DFT results

rev-vdW-DF2 predicts that the neutral Hf self-interstitial (Hfᵢ) in C₃Hf₂Ta₂ (P1̄) (35-atom cell) has a DOS within ~0.4 eV of EF of 0.318 states/eV per atom.
PBEsol gives Al₅Co₂RhRu₂ (Pm) a DOS within ~0.4 eV of EF of 0.516 states/eV per atom and a formation energy referenced to the P2/m phases of Ru₃Co₂Al₅ and Rh₃Co₂Al₅ of -17.41 meV per atom.
PBEsol predicts that CN₇V₈W₄Zr₄ (Fmm2) has a DOS within ~0.4 eV of EF of 0.500 states/eV per atom and a formation energy referenced to the Pmma phases of ZrV₂WN₂ and ZrV₂WC₂ of 4.174 meV per atom.
r2SCAN predicts that a Zn dopant on a Pd site (Zn_Pd) in BaPPd₂ (I4₁/amd) (1 in 16) has a DOS within ~0.4 eV of EF of 0.278 states/eV per atom.